Formula  Symmetry  experimental value  Theory  Formation energy from the elements [eV per atom]
tetragonal EuRhIrSi2  I-4m2, No. 119  -  r²SCAN  -1.06
cubic Ag7Se  Fm-3m, No. 225  -  r²SCAN  0.05
triclinic C10H12IN3O  P-1, No. 2  -  r2SCAN+rVV10  -0.17
monoclinic K3NaZn2Sn2  Pm, No. 6  -  r²SCAN  -0.23
trigonal Rh3Zn2Ge  P-3m1, No. 164  -  r²SCAN  -0.57
rhombohedral Ba3Ga2(HPO3)6  R-3, No. 148  -  r²SCAN  -2.19
tetragonal Ta8Au  I4/mmm, No. 139  -  r²SCAN  -0.06
tetragonal Cu3Al  P4/mmm, No. 123  Cu3Al (phase not stated): formation enthalpy -16.8 kcal/mol (298 K)  r²SCAN  -0.15
tetragonal YSc2Ag3  P4/mmm, No. 123  -  r²SCAN  -0.28
monoclinic Sc4CSeS2  P2/m, No. 10  -  r²SCAN  -1.75
Sc3RhO  Cmcm  -  r²SCAN  -1.71
orthorhombic CaPtSi2  Cmcm, No. 63  -  r²SCAN  -0.84